formula & space group & functional & result \\
\hline
tetragonal HfGa₃ & I4/mmm & r2SCAN & 5d orbital population per Hf atom (occupied states) 3.4; normalized first moment of the occupied Hf 5d projected density of states about EF -2.92 eV; 4s orbital population per Ga atom (occupied states) 1.0; normalized first moment of the occupied Ga 4s projected density of states about EF -6.81 eV; 4p orbital population per Ga atom (occupied states) 2.0; normalized first moment of the occupied Ga 4p projected density of states about EF -4.24 eV \\
monoclinic Fr₂SiSe₄ & C2/m & r2SCAN+rVV10 & 3p orbital population per Si atom (occupied states) 2.3; 4p orbital population per Se atom (occupied states) 4.6; occupied Se 4p band center relative to the valence band maximum -1.81 eV \\
monoclinic Ba₄GeI₃ & P2/c & r2SCAN+rVV10 & 5p orbital population per I atom (occupied states) 5.7; normalized first moment of the occupied I 5p projected density of states about EF -5.47 eV \\
monoclinic Ni₇Ge₃ & C2/m & r2SCAN & 3d orbital population per Ni atom (occupied states) 8.9; normalized first moment of the occupied Ni 3d projected density of states about EF -2.16 eV; 4s orbital population per Ge atom (occupied states) 1.5; normalized first moment of the occupied Ge 4s projected density of states about EF -10.06 eV; 4p orbital population per Ge atom (occupied states) 3.1; normalized first moment of the occupied Ge 4p projected density of states about EF -4.99 eV \\
KDA (KH₂AsO₄) & I4̄2d & r2SCAN & 3p orbital population per K atom (occupied states) 6.0; occupied K 3p band center relative to the valence band maximum -10.26 eV; 1s orbital population per H atom (occupied states) 0.4; occupied H 1s band center relative to the valence band maximum -6.06 eV; 4s orbital population per As atom (occupied states) 0.6; occupied As 4s band center relative to the valence band maximum -8.13 eV \\
KHgCrF6 & P-31c & r2SCAN+U & 2p orbital population per F atom (occupied states) 5.7; occupied F 2p band center relative to the valence band maximum -3.48 eV \\
monoclinic Ag₃Sn₄ & C2/m & r2SCAN & 4d orbital population per Ag atom (occupied states) 9.8; normalized first moment of the occupied Ag 4d projected density of states about EF -5.39 eV; 5s orbital population per Sn atom (occupied states) 1.7; normalized first moment of the occupied Sn 5s projected density of states about EF -6.99 eV; 5p orbital population per Sn atom (occupied states) 2.6; normalized first moment of the occupied Sn 5p projected density of states about EF -3.02 eV \\
Na2LiCrF6 & P21/c & r2SCAN+U & 3d orbital population per Cr atom (occupied states) 3.9; occupied Cr 3d band center relative to the valence band maximum -2.10 eV; 2p orbital population per F atom (occupied states) 5.7; occupied F 2p band center relative to the valence band maximum -3.58 eV \\
trigonal NaInNpBr₆ & P3̄1c & r2SCAN+U & 4p orbital population per Br atom (occupied states) 5.3; occupied Br 4p band center relative to the valence band maximum -2.26 eV \\
rhombohedral BaSrCoWO₆ & R3m & r2SCAN+U & 5p orbital population per Ba atom (occupied states) 5.9; occupied Ba 5p band center relative to the valence band maximum -10.84 eV; 3d orbital population per Co atom (occupied states) 7.2; occupied Co 3d band center relative to the valence band maximum -2.54 eV; 5d orbital population per W atom (occupied states) 3.0; occupied W 5d band center relative to the valence band maximum -4.79 eV \\
WPd2Cu & P4/mmm & r2SCAN & 5d orbital population per W atom (occupied states) 4.9; normalized first moment of the occupied W 5d projected density of states about EF -2.93 eV; 4d orbital population per Pd atom (occupied states) 9.2; normalized first moment of the occupied Pd 4d projected density of states about EF -3.55 eV; 3d orbital population per Cu atom (occupied states) 9.8; normalized first moment of the occupied Cu 3d projected density of states about EF -2.24 eV \\
rhombohedral BaY(BO₃)₂ & R3̄ & r2SCAN & 2p orbital population per O atom (occupied states) 4.9; normalized first moment of the occupied O 2p projected density of states about EF -2.57 eV \\
Ca6PtAu5 & Cmmm & r2SCAN & 5d orbital population per Pt atom (occupied states) 9.5; normalized first moment of the occupied Pt 5d projected density of states about EF -2.79 eV; 5d orbital population per Au atom (occupied states) 9.9; normalized first moment of the occupied Au 5d projected density of states about EF -4.80 eV \\
orthorhombic La₃RhSn & Pnma & r2SCAN & 5d orbital population per La atom (occupied states) 2.1; normalized first moment of the occupied La 5d projected density of states about EF -1.81 eV; 4f orbital population per La atom (occupied states) 0.2; normalized first moment of the occupied La 4f projected density of states about EF -1.72 eV; 4d orbital population per Rh atom (occupied states) 8.3; normalized first moment of the occupied Rh 4d projected density of states about EF -2.80 eV \\
cubic WMnRuAl & F4̄3m & r2SCAN & 3p orbital population per Al atom (occupied states) 2.4; normalized first moment of the occupied Al 3p projected density of states about EF -3.84 eV \\
monoclinic K₂H₂Po & C2/c & r2SCAN+rVV10 & 3p orbital population per K atom (occupied states) 6.0; occupied K 3p band center relative to the valence band maximum -13.66 eV; 1s orbital population per H atom (occupied states) 1.0; occupied H 1s band center relative to the valence band maximum -6.82 eV; 6p orbital population per Po atom (occupied states) 5.3; occupied Po 6p band center relative to the valence band maximum -0.23 eV \\